Relaxed structures from a DFT study of Zr at the coincidence interface of Ir(111) with Si-terminated 3C-SiC(111)

They can include metastable forms and reference structures, such as a clean host or a free molecule. Learned potentials proposed many of the starting structures, and made any amorphous part.

A periodic cell (Ir107Zr), relaxed in r2SCAN:
108
Lattice="11.5349 0 0 0 11.5349 0 0 0 11.5349" pbc="T T T"
Ir 3.854 0.001 0.002
Zr 7.689 0 0
Ir 1.922 1.922 0
Ir 5.747 1.943 0
Ir 9.633 1.942 0
Ir 7.69 3.834 0.001
Ir 0.026 3.871 0
Ir 3.818 3.872 -0.001
Ir 1.922 5.767 0
Ir 5.769 5.767 0
Ir 9.61 5.767 0
Ir 0.026 7.663 0.001
Ir 3.818 7.663 0
Ir 7.689 7.7 -0.001
Ir 1.922 9.613 0
Ir 5.746 9.592 0.001
Ir 9.632 9.592 0
Ir 1.922 0 1.921
Ir 5.746 0 1.944
Ir 9.634 -0.001 1.944
Ir 0.001 1.923 1.924
Ir 3.843 1.924 1.924
Ir 7.689 1.943 1.943
Ir 1.922 3.843 1.929
Ir 5.765 3.846 1.924
Ir 9.613 3.845 1.924
Ir 3.846 5.767 1.928
Ir 7.69 5.768 1.921
Ir 11.533 5.767 1.928
Ir 1.922 7.691 1.928
Ir 5.766 7.688 1.924
Ir 9.614 7.688 1.924
Ir 0.001 9.611 1.924
Ir 3.843 9.61 1.924
Ir 7.69 9.591 1.943
Ir 7.689 0 3.835
Ir 1.922 1.928 3.844
Ir 5.765 1.925 3.846
Ir 9.613 1.923 3.846
Ir 3.845 3.844 3.844
Ir 11.533 3.844 3.844
Ir 1.922 5.767 3.848
Ir 5.761 5.768 3.844
Ir 9.618 5.767 3.844
Ir 3.846 7.691 3.844
Ir 11.533 7.691 3.844
Ir 1.922 9.606 3.844
Ir 5.766 9.611 3.846
Ir 9.613 9.611 3.847
Ir 0.026 0 3.872
Ir 3.818 -0.001 3.872
Ir 7.689 3.871 3.872
Ir 7.69 7.663 3.872
Ir 1.922 0 5.768
Ir 5.769 -0.001 5.767
Ir 9.611 0 5.768
Ir 3.845 1.928 5.768
Ir 7.69 1.921 5.768
Ir 11.534 1.928 5.768
Ir 1.922 3.846 5.768
Ir 5.761 3.844 5.768
Ir 9.618 3.843 5.767
Ir 0.002 5.767 5.767
Ir 3.842 5.768 5.768
Ir 7.689 5.767 5.768
Ir 1.922 7.688 5.768
Ir 5.761 7.691 5.768
Ir 9.617 7.691 5.768
Ir 3.845 9.607 5.768
Ir 7.689 9.613 5.767
Ir 11.534 9.607 5.767
Ir 0.026 0 7.664
Ir 3.818 -0.001 7.663
Ir 7.69 0 7.7
Ir 1.922 1.929 7.691
Ir 5.766 1.923 7.689
Ir 9.613 1.924 7.689
Ir 3.846 3.843 7.691
Ir 11.533 3.844 7.692
Ir 7.689 3.872 7.663
Ir 1.922 5.767 7.687
Ir 5.761 5.768 7.691
Ir 9.618 5.767 7.691
Ir 3.846 7.691 7.691
Ir 7.689 7.663 7.664
Ir 11.534 7.691 7.691
Ir 1.922 9.606 7.691
Ir 5.766 9.612 7.689
Ir 9.614 9.61 7.689
Ir 1.922 0 9.614
Ir 5.745 0 9.591
Ir 9.633 -0.001 9.591
Ir 0.001 1.924 9.611
Ir 3.843 1.923 9.611
Ir 7.689 1.943 9.592
Ir 1.922 3.843 9.607
Ir 5.765 3.846 9.611
Ir 9.613 3.846 9.611
Ir 3.846 5.767 9.607
Ir 7.689 5.767 9.614
Ir 11.533 5.767 9.607
Ir 1.922 7.691 9.607
Ir 5.766 7.689 9.611
Ir 9.614 7.688 9.611
Ir 0.001 9.611 9.611
Ir 3.843 9.611 9.611
Ir 7.69 9.592 9.592
Ir 11.525 -0.001 11.534

A periodic cell (Ir108Zr), relaxed in r2SCAN:
109
Lattice="11.5349 0 0 0 11.5349 0 0 0 11.5349" pbc="T T T"
Ir 3.827 0.018 0.003
Ir 0.031 0.062 0.048
Ir 0.031 3.792 0.049
Ir 3.826 3.837 0.003
Zr 1.557 1.926 1.917
Ir 4.117 1.927 1.913
Ir 7.713 1.929 1.915
Ir 10.746 1.928 1.91
Ir 5.8 3.878 1.913
Ir 9.542 4.051 1.915
Ir 1.981 4.309 1.913
Ir 3.962 5.827 1.912
Ir 7.655 5.801 1.913
Ir 11.492 5.829 1.913
Ir 1.938 7.696 1.913
Ir 5.788 7.695 1.913
Ir 9.597 7.697 1.914
Ir 3.964 9.563 1.914
Ir 7.653 9.589 1.914
Ir 11.491 9.564 1.914
Ir 1.982 11.078 1.912
Ir 9.538 11.341 1.913
Ir 5.8 11.513 1.914
Ir 3.825 0.018 3.824
Ir 0.03 0.065 3.778
Ir 0.031 3.792 3.779
Ir 3.825 3.839 3.824
Ir 7.696 3.857 3.844
Ir 5.784 5.785 3.85
Ir -0.001 7.696 3.848
Ir 3.859 7.696 3.846
Ir 7.693 7.695 3.841
Ir 7.697 11.533 3.845
Ir 5.8 1.928 3.862
Ir 1.928 5.824 3.916
Ir 9.608 5.794 3.852
Ir 1.927 9.566 3.917
Ir 5.784 9.606 3.851
Ir 9.607 9.597 3.852
Ir 9.542 1.928 4.035
Ir 1.982 1.929 4.298
Ir 3.965 1.927 5.814
Ir 7.654 1.928 5.787
Ir 11.491 1.928 5.814
Ir 1.928 3.934 5.811
Ir 5.784 3.865 5.771
Ir 9.607 3.868 5.78
Ir 3.859 5.784 5.769
Ir 7.697 5.779 5.763
Ir 11.528 5.786 5.771
Ir 1.925 7.695 5.777
Ir 5.775 7.695 5.767
Ir 9.616 7.695 5.757
Ir 3.859 9.606 5.77
Ir 7.699 9.612 5.764
Ir 11.528 9.605 5.771
Ir 1.927 11.459 5.81
Ir 5.783 11.526 5.771
Ir 9.608 11.523 5.781
Ir 7.692 0.001 7.68
Ir 1.94 1.929 7.681
Ir 5.789 1.929 7.681
Ir 9.595 1.927 7.681
Ir -0.001 3.862 7.681
Ir 3.858 3.859 7.682
Ir 7.693 3.857 7.681
Ir 1.926 5.792 7.681
Ir 5.775 5.782 7.681
Ir 9.617 5.771 7.68
Ir 0.001 7.696 7.681
Ir 3.846 7.694 7.681
Ir 7.706 7.695 7.681
Ir 1.926 9.6 7.681
Ir 5.777 9.609 7.681
Ir 9.616 9.619 7.68
Ir 3.858 11.531 7.681
Ir 11.533 11.53 7.681
Ir 3.963 1.928 9.549
Ir 11.492 1.93 9.548
Ir 7.653 1.929 9.573
Ir 1.926 3.932 9.552
Ir 5.784 3.866 9.591
Ir 9.608 3.867 9.582
Ir 3.858 5.785 9.592
Ir 7.697 5.779 9.598
Ir 11.529 5.787 9.59
Ir 1.928 7.696 9.584
Ir 5.777 7.695 9.594
Ir 9.617 7.697 9.605
Ir 3.86 9.606 9.591
Ir 7.697 9.612 9.599
Ir 11.529 9.605 9.59
Ir 1.927 11.46 9.551
Ir 5.784 11.525 9.59
Ir 9.607 11.523 9.581
Ir 1.98 1.928 11.068
Ir 9.539 1.927 11.324
Ir 1.929 5.826 11.446
Ir 1.928 9.567 11.444
Ir 7.695 -0.001 11.518
Ir 5.8 1.929 11.5
Ir 7.697 3.858 11.518
Ir 5.784 5.785 11.511
Ir 9.608 5.795 11.509
Ir 3.858 7.696 11.516
Ir 7.693 7.695 11.521
Ir 11.533 7.697 11.513
Ir 5.783 9.606 11.51
Ir 9.607 9.597 11.509

A periodic cell (C36Ir71Si36Zr), relaxed in r2SCAN with the first 30 atoms held:
144
Lattice="8.1561 4.7089 0 -8.1561 4.7089 0 0 0 23.4848" pbc="T T T"
Si -2.705 1.571 20.454
Si -0.006 3.128 20.454
Si -2.704 4.687 20.454
Si 2.733 4.686 20.454
Si -5.423 6.28 20.454
Si 0.014 6.28 20.454
Si -2.725 7.837 20.454
Si 2.712 7.837 20.454
Si 0.015 9.395 20.454
C -1.805 3.129 20.968
C 3.632 3.129 20.968
C 0.914 7.838 20.968
C 0.914 1.559 21.086
C -4.524 4.698 21.055
C 0.914 4.698 21.055
C 6.351 4.698 21.055
C -1.805 6.268 21.086
C 3.632 6.268 21.086
Ir -0.452 0.756 23.014
Ir -4.537 3.143 23.014
Ir 0.901 3.143 23.014
Ir -5.864 5.487 23.014
Ir -3.17 5.465 23.014
Ir -0.427 5.487 23.014
Ir 2.267 5.465 23.014
Ir 5.011 5.487 23.014
Ir -1.818 7.852 23.014
Ir -1.805 3.129 23.057
Ir 3.632 3.129 23.057
Ir 0.914 7.838 23.057
Ir -3.171 2.336 1.741
Ir -0.433 2.341 1.746
Ir 2.265 2.334 1.745
Ir -7.249 4.712 1.745
Ir -4.522 4.696 1.682
Ir -1.812 4.71 1.742
Ir 0.912 4.701 1.682
Ir 3.627 4.71 1.741
Ir 6.347 4.695 1.683
Ir -0.451 7.044 1.742
Ir -3.153 7.051 1.743
Ir 2.283 7.05 1.742
Ir -1.801 1.557 3.932
Ir -5.882 3.919 3.931
Ir -3.165 3.912 3.946
Ir -0.442 3.916 3.931
Ir 2.268 3.912 3.931
Ir 4.991 3.916 3.945
Ir -4.524 6.265 3.932
Ir 0.916 6.269 3.946
Ir -0.448 8.626 3.932
Ir 0.914 1.559 3.981
Ir -1.805 6.268 3.962
Ir 3.632 6.269 3.96
Ir -0.45 0.783 6.172
Ir -4.522 3.133 6.155
Ir -1.818 3.138 6.168
Ir 0.925 3.13 6.173
Ir 3.648 3.139 6.167
Ir -5.885 5.476 6.173
Ir -3.174 5.501 6.156
Ir -0.452 5.468 6.155
Ir 2.271 5.482 6.156
Ir 4.997 5.484 6.156
Ir -1.784 7.839 6.156
Ir 0.916 7.823 6.168
Ir -0.435 2.339 8.403
Ir 2.263 2.34 8.404
Ir -3.172 2.354 8.377
Ir -7.238 4.711 8.402
Ir -4.527 4.708 8.379
Ir -1.797 4.698 8.385
Ir 0.912 4.692 8.379
Ir 3.645 4.703 8.376
Ir 6.362 4.702 8.38
Ir -3.168 7.049 8.386
Ir 2.272 7.043 8.376
Ir -0.446 7.061 8.387
Ir -1.894 1.545 10.581
Ir -5.821 3.844 10.58
Ir -0.418 3.899 10.591
Ir 5.016 3.867 10.603
Ir -3.132 3.961 10.603
Ir 2.306 4.003 10.58
Ir -4.549 6.254 10.592
Ir -1.803 6.271 10.587
Ir 0.862 6.273 10.604
Ir 3.635 6.269 10.591
Ir -0.441 8.655 10.59
Zr 0.915 1.56 10.858
Si -2.63 1.558 12.884
Si -5.467 3.199 12.884
Si 5.408 3.197 12.888
Si -0.065 3.267 12.905
Si -2.75 4.632 12.889
Si 2.686 4.631 12.884
Si -5.273 6.264 12.905
Si 0.087 6.268 12.888
Si -0.073 9.276 12.905
C 0.914 1.56 13.339
C -1.804 6.269 13.418
C 3.633 6.269 13.419
C -1.814 3.134 13.608
C 3.642 3.136 13.608
C -4.513 4.689 13.616
C 0.918 4.713 13.616
C 6.339 4.695 13.616
C 0.916 7.828 13.608
Si 0.914 1.56 15.364
Si -1.804 6.268 15.398
Si 3.633 6.269 15.397
Si -1.809 3.131 15.458
Si 3.637 3.132 15.458
Si -4.518 4.695 15.465
Si 0.915 4.705 15.465
Si 6.346 4.696 15.465
Si 0.915 7.833 15.458
C -0.886 1.562 16.04
C 1.816 3.117 16.04
C -6.344 4.709 16.04
C -3.62 3.118 16.059
C -0.905 4.706 16.055
C 4.531 4.707 16.059
C -3.607 6.271 16.055
C 1.831 6.272 16.059
C -0.901 7.829 16.055
Si -0.888 1.561 17.935
Si -3.619 3.122 17.945
Si 1.817 3.119 17.935
Si -6.342 4.706 17.935
Si -0.904 4.704 17.943
Si 4.533 4.704 17.944
Si -3.61 6.27 17.942
Si 1.827 6.27 17.944
Si -0.901 7.831 17.943
C -5.422 3.133 18.554
C 0.017 3.13 18.552
C -2.717 4.706 18.556
C 2.719 4.704 18.554
C -5.434 6.259 18.552
C 0.004 6.26 18.556
C 5.444 6.259 18.554
C -2.702 7.839 18.555
C 0.002 9.415 18.552

A periodic cell (C36Ir71Si36Zr), relaxed in r2SCAN with the first 30 atoms held:
144
Lattice="8.1561 4.7089 0 -8.1561 4.7089 0 0 0 23.4848" pbc="T T T"
Si -2.705 1.571 20.454
Si -0.006 3.128 20.454
Si -2.704 4.687 20.454
Si 2.733 4.686 20.454
Si -5.423 6.28 20.454
Si 0.014 6.28 20.454
Si -2.725 7.837 20.454
Si 2.712 7.837 20.454
Si 0.015 9.395 20.454
C -1.805 3.129 20.968
C 3.632 3.129 20.968
C 0.914 7.838 20.968
C 0.914 1.559 21.086
C -4.524 4.698 21.055
C 0.914 4.698 21.055
C 6.351 4.698 21.055
C -1.805 6.268 21.086
C 3.632 6.268 21.086
Ir -0.452 0.756 23.014
Ir -4.537 3.143 23.014
Ir 0.901 3.143 23.014
Ir -5.864 5.487 23.014
Ir -3.17 5.465 23.014
Ir -0.427 5.487 23.014
Ir 2.267 5.465 23.014
Ir 5.011 5.487 23.014
Ir -1.818 7.852 23.014
Ir -1.805 3.129 23.057
Ir 3.632 3.129 23.057
Ir 0.914 7.838 23.057
Ir -3.171 2.337 1.739
Ir -0.435 2.343 1.741
Ir 2.265 2.336 1.743
Ir -7.248 4.709 1.743
Ir -4.525 4.697 1.674
Ir -1.812 4.709 1.749
Ir 0.911 4.698 1.673
Ir 3.625 4.709 1.743
Ir 6.348 4.699 1.682
Ir -3.151 7.049 1.741
Ir -0.454 7.043 1.741
Ir 2.284 7.051 1.749
Ir -1.802 1.536 3.913
Ir -5.878 3.919 3.939
Ir -3.167 3.914 3.94
Ir -0.444 3.916 3.937
Ir 2.268 3.915 3.94
Ir 4.993 3.91 3.939
Ir -4.536 6.272 3.911
Ir 0.928 6.269 3.913
Ir -0.447 8.617 3.941
Ir 0.91 1.558 3.97
Ir -1.807 6.267 3.97
Ir 3.638 6.266 3.968
Ir -0.44 5.477 6.148
Ir -0.453 0.78 6.162
Ir -4.506 3.132 6.167
Ir -1.801 3.117 6.173
Ir 0.921 3.133 6.167
Ir 3.635 3.127 6.201
Ir -5.882 5.474 6.161
Ir -3.17 5.492 6.16
Ir 2.27 5.493 6.157
Ir 4.997 5.471 6.163
Ir -1.791 7.831 6.172
Ir 0.918 7.838 6.2
Ir -3.178 2.325 8.381
Ir -0.425 2.329 8.394
Ir 2.267 2.341 8.391
Ir -7.236 4.706 8.39
Ir -4.549 4.7 8.371
Ir 0.939 4.701 8.368
Ir 3.636 4.705 8.388
Ir 6.357 4.7 8.38
Ir 2.28 7.042 8.385
Ir -3.166 7.067 8.397
Ir -0.441 7.068 8.392
Zr -1.814 4.705 8.474
Ir 0.926 1.543 10.597
Ir -1.85 1.577 10.607
Ir -5.865 3.857 10.609
Ir 5.022 3.886 10.613
Ir 2.314 3.951 10.605
Ir -4.556 6.254 10.606
Ir 0.857 6.256 10.598
Ir 3.638 6.258 10.587
Ir -0.416 8.674 10.608
Ir -3.173 3.93 10.682
Ir -0.361 3.855 10.665
Ir -1.804 6.275 10.673
Si -2.636 1.565 12.893
Si -5.466 3.2 12.893
Si -0.039 3.187 12.935
Si 5.407 3.208 12.895
Si -2.74 4.649 12.913
Si 2.686 4.636 12.888
Si -5.35 6.27 12.888
Si 0.084 6.27 12.891
Si -0.033 9.344 12.892
C 0.914 1.559 13.422
C -1.801 6.283 13.428
C 3.631 6.273 13.418
C -1.811 3.132 13.616
C 3.631 3.133 13.595
C -4.522 4.704 13.605
C 0.913 4.701 13.604
C 6.351 4.708 13.605
C 0.914 7.84 13.596
Si 0.915 1.56 15.402
Si -1.804 6.275 15.402
Si 3.632 6.271 15.396
Si -1.808 3.131 15.466
Si 3.632 3.132 15.451
Si -4.524 4.701 15.46
Si 0.913 4.702 15.461
Si 6.351 4.703 15.459
Si 0.913 7.84 15.452
C -0.889 1.564 16.057
C -3.623 3.122 16.057
C 1.818 3.122 16.052
C -6.342 4.706 16.054
C -0.906 4.709 16.056
C 4.531 4.708 16.052
C -3.609 6.274 16.052
C 1.828 6.273 16.052
C -0.9 7.834 16.054
Si -0.892 1.562 17.944
Si -3.621 3.124 17.944
Si 1.819 3.124 17.941
Si -6.341 4.704 17.942
Si -0.904 4.706 17.944
Si 4.534 4.705 17.941
Si -3.611 6.272 17.941
Si 1.826 6.271 17.942
Si -0.9 7.834 17.942
C -5.421 3.131 18.556
C 0.017 3.132 18.555
C -8.154 4.707 18.556
C -2.718 4.707 18.555
C 2.72 4.707 18.554
C -5.433 6.261 18.554
C 0.004 6.262 18.555
C 5.441 6.261 18.555
C -2.702 7.841 18.555

A periodic cell (C36Ir71Si36Zr), relaxed in r2SCAN with the first 30 atoms held:
144
Lattice="8.1561 4.7089 0 -8.1561 4.7089 0 0 0 23.4848" pbc="T T T"
Si -2.705 1.571 20.454
Si -0.006 3.128 20.454
Si -2.704 4.687 20.454
Si 2.733 4.686 20.454
Si -5.423 6.28 20.454
Si 0.014 6.28 20.454
Si -2.725 7.837 20.454
Si 2.712 7.837 20.454
Si 0.015 9.395 20.454
C -1.805 3.129 20.968
C 3.632 3.129 20.968
C 0.914 7.838 20.968
C 0.914 1.559 21.086
C -4.524 4.698 21.055
C 0.914 4.698 21.055
C 6.351 4.698 21.055
C -1.805 6.268 21.086
C 3.632 6.268 21.086
Ir -0.452 0.756 23.014
Ir -4.537 3.143 23.014
Ir 0.901 3.143 23.014
Ir -5.864 5.487 23.014
Ir -3.17 5.465 23.014
Ir -0.427 5.487 23.014
Ir 2.267 5.465 23.014
Ir 5.011 5.487 23.014
Ir -1.818 7.852 23.014
Ir -1.805 3.129 23.057
Ir 3.632 3.129 23.057
Ir 0.914 7.838 23.057
Ir -3.17 2.335 1.746
Ir -0.434 2.344 1.739
Ir 2.265 2.337 1.738
Ir -7.249 4.709 1.746
Ir -4.526 4.697 1.675
Ir -1.81 4.71 1.738
Ir 0.912 4.697 1.683
Ir 3.624 4.71 1.738
Ir 6.349 4.697 1.675
Ir -0.451 7.042 1.738
Ir 2.283 7.048 1.738
Ir -3.155 7.05 1.747
Ir 0.913 1.545 3.941
Ir -1.798 1.556 3.937
Ir -5.877 3.913 3.934
Ir -3.165 3.919 3.936
Ir -0.444 3.917 3.94
Ir 2.271 3.914 3.941
Ir 4.992 3.922 3.935
Ir -4.527 6.265 3.936
Ir -1.817 6.276 3.942
Ir 0.916 6.267 3.941
Ir 3.644 6.275 3.941
Ir -0.451 8.619 3.936
Ir -0.448 0.782 6.157
Ir -4.51 3.128 6.155
Ir -1.796 3.134 6.201
Ir 0.924 3.126 6.152
Ir 3.627 3.134 6.201
Ir -5.888 5.476 6.155
Ir -3.168 5.495 6.156
Ir -0.451 5.481 6.152
Ir 2.273 5.493 6.153
Ir 4.99 5.479 6.156
Ir -1.795 7.838 6.156
Ir 0.916 7.832 6.201
Ir -3.169 2.346 8.385
Ir -0.452 2.321 8.377
Ir 2.276 2.324 8.371
Ir -7.236 4.706 8.384
Ir -4.521 4.7 8.373
Ir -1.822 4.712 8.37
Ir 3.661 4.706 8.378
Ir 6.353 4.701 8.373
Ir -3.158 7.05 8.384
Ir -0.461 7.074 8.378
Ir 2.295 7.067 8.371
Zr 0.916 4.7 8.517
Ir -1.872 1.55 10.605
Ir 0.915 1.591 10.576
Ir -5.851 3.881 10.606
Ir 5.038 3.86 10.604
Ir -3.147 3.959 10.606
Ir -4.567 6.261 10.605
Ir -1.777 6.254 10.576
Ir 3.607 6.254 10.575
Ir -0.419 8.69 10.604
Ir -0.477 3.856 10.69
Ir 2.343 3.917 10.692
Ir 0.881 6.328 10.692
Si -2.632 1.56 12.894
Si -5.465 3.196 12.892
Si 0 3.188 12.928
Si 5.406 3.197 12.895
Si -2.751 4.634 12.892
Si 2.679 4.663 12.929
Si 0.063 6.246 12.928
Si -5.353 6.266 12.891
Si -0.032 9.34 12.894
C 0.921 1.55 13.435
C -1.817 6.267 13.436
C 3.638 6.28 13.436
C -1.797 3.129 13.595
C 3.629 3.136 13.594
C -4.523 4.699 13.603
C 0.914 4.699 13.638
C 6.352 4.699 13.604
C 0.91 7.831 13.594
Si 0.917 1.555 15.404
Si -1.81 6.269 15.404
Si 3.636 6.273 15.405
Si -1.802 3.13 15.455
Si 3.631 3.131 15.455
Si -4.523 4.699 15.458
Si 0.914 4.699 15.482
Si 6.351 4.699 15.459
Si 0.914 7.835 15.455
C -0.889 1.562 16.054
C -3.616 3.123 16.055
C 1.819 3.118 16.06
C -6.341 4.701 16.055
C -0.908 4.706 16.061
C 4.532 4.706 16.054
C -3.613 6.272 16.055
C 1.831 6.273 16.061
C -0.901 7.829 16.054
Si -0.893 1.561 17.942
Si -3.618 3.124 17.943
Si 1.819 3.121 17.946
Si -6.34 4.701 17.943
Si -0.905 4.703 17.946
Si 4.534 4.703 17.942
Si -3.613 6.271 17.943
Si 1.827 6.271 17.946
Si -0.9 7.832 17.942
C -5.419 3.13 18.557
C 0.016 3.13 18.556
C -2.718 4.707 18.557
C 2.721 4.706 18.556
C -5.434 6.258 18.557
C 0.004 6.26 18.557
C 5.442 6.26 18.555
C -2.702 7.839 18.555
C 0.002 9.415 18.555

A periodic cell (C36Ir71Si36Zr), relaxed in r2SCAN with the first 30 atoms held:
144
Lattice="8.1561 4.7089 0 -8.1561 4.7089 0 0 0 23.4848" pbc="T T T"
Si -2.705 1.571 20.454
Si -0.006 3.128 20.454
Si -2.704 4.687 20.454
Si 2.733 4.686 20.454
Si -5.423 6.28 20.454
Si 0.014 6.28 20.454
Si -2.725 7.837 20.454
Si 2.712 7.837 20.454
Si 0.015 9.395 20.454
C -1.805 3.129 20.968
C 3.632 3.129 20.968
C 0.914 7.838 20.968
C 0.914 1.559 21.086
C -4.524 4.698 21.055
C 0.914 4.698 21.055
C 6.351 4.698 21.055
C -1.805 6.268 21.086
C 3.632 6.268 21.086
Ir -0.452 0.756 23.014
Ir -4.537 3.143 23.014
Ir 0.901 3.143 23.014
Ir -5.864 5.487 23.014
Ir -3.17 5.465 23.014
Ir -0.427 5.487 23.014
Ir 2.267 5.465 23.014
Ir 5.011 5.487 23.014
Ir -1.818 7.852 23.014
Ir -1.805 3.129 23.057
Ir 3.632 3.129 23.057
Ir 0.914 7.838 23.057
Ir -3.184 2.352 1.743
Ir -0.446 2.362 1.747
Ir 2.255 2.354 1.743
Ir -7.261 4.729 1.739
Ir -4.535 4.713 1.674
Ir -1.822 4.728 1.743
Ir 0.9 4.715 1.677
Ir 3.615 4.729 1.74
Ir 6.339 4.714 1.674
Ir -3.167 7.069 1.744
Ir -0.463 7.065 1.746
Ir 2.272 7.069 1.743
Ir -1.824 1.595 3.931
Ir -5.904 3.955 3.926
Ir -3.187 3.952 3.934
Ir -0.465 3.954 3.943
Ir 2.245 3.952 3.93
Ir 4.967 3.951 3.934
Ir -4.547 6.303 3.935
Ir 0.892 6.305 3.94
Ir -0.473 8.661 3.933
Ir 0.89 1.599 3.964
Ir -1.828 6.303 3.96
Ir 3.611 6.306 3.964
Ir -0.483 0.814 6.136
Ir -4.544 3.19 6.149
Ir -3.214 5.547 6.139
Ir 2.252 5.545 6.133
Ir -1.827 7.884 6.149
Ir -1.829 3.173 6.199
Ir 0.888 3.184 6.172
Ir 3.593 3.182 6.196
Ir -5.927 5.527 6.153
Ir -0.483 5.525 6.161
Ir 4.967 5.531 6.153
Ir 0.887 7.883 6.185
Ir -3.216 2.421 8.381
Ir -0.467 2.413 8.424
Ir 2.212 2.407 8.398
Ir -7.281 4.779 8.392
Ir -4.575 4.78 8.361
Ir -1.846 4.774 8.386
Ir 0.872 4.774 8.383
Ir 3.601 4.783 8.366
Ir 6.322 4.762 8.353
Ir -3.216 7.12 8.371
Ir -0.492 7.129 8.377
Ir 2.24 7.118 8.375
Ir -1.947 1.593 10.559
Ir -5.908 3.963 10.618
Ir -3.218 4.029 10.588
Ir 2.313 4.019 10.563
Ir 4.964 3.969 10.633
Ir -4.625 6.326 10.61
Ir -1.881 6.42 10.552
Ir 0.818 6.382 10.582
Ir 3.566 6.365 10.568
Ir -0.458 8.748 10.599
Ir 0.821 1.724 10.724
Zr -0.517 4.031 10.678
Si -5.428 3.137 12.871
Si 5.439 3.153 12.878
Si -2.716 4.59 12.886
Si 2.748 4.575 12.86
Si -5.298 6.183 12.912
Si 0.107 6.217 12.886
Si 5.551 6.193 12.862
Si 0.022 9.262 12.904
Si 0.142 2.926 13.058
C -1.773 6.217 13.431
C 3.672 6.21 13.422
C -1.714 3.059 13.541
C 1.022 1.386 13.572
C 3.666 3.069 13.597
C -4.468 4.622 13.613
C 0.944 4.595 13.55
C 6.395 4.646 13.6
C 0.957 7.758 13.603
Si -1.755 3.083 15.438
Si 0.938 4.639 15.445
Si -1.779 6.23 15.397
Si 3.665 6.219 15.385
Si 0.97 1.471 15.475
Si 3.663 3.083 15.452
Si -4.484 4.643 15.466
Si 6.383 4.653 15.455
Si 0.946 7.78 15.458
C -3.574 3.069 16.039
C -0.876 4.663 16.042
C 4.562 4.661 16.05
C 1.857 6.212 16.04
C -0.857 1.515 16.06
C 1.848 3.072 16.061
C -6.295 4.628 16.089
C -3.582 6.227 16.054
C -0.872 7.787 16.053
Si -0.877 1.533 17.948
Si -3.592 3.091 17.937
Si 1.838 3.098 17.948
Si -0.885 4.676 17.938
Si 4.552 4.675 17.939
Si -3.594 6.243 17.942
Si 1.844 6.234 17.937
Si -0.883 7.805 17.942
Si -6.315 4.661 17.962
C 0.032 3.107 18.554
C -2.7 4.681 18.55
C 2.738 4.681 18.555
C -5.418 6.233 18.557
C 0.02 6.235 18.552
C 5.458 6.233 18.556
C -2.687 7.815 18.554
C 2.758 7.803 18.556
C 0.019 9.389 18.556
